According to r2SCAN, MgPt7 [Fm-3m] has a modulus of rigidity of 72 GPa and a Young's modulus (Y) of 196 GPa. According to r2SCAN, YScF6 [Pmn2_1] has a density ρ of 4.49 g/cc, a decomposition energy ΔEd (compound minus competing phases) of 22 meV atom⁻¹ and a cohesive energy per atom of 6.03 eV/atom.